{"formula": "Rb2AuBr3Cl", "sg": "Amm2", "xc": "MS-B86bl", "density of states within about 0.2 eV of the Fermi level [states/eV per atom]": 0.489}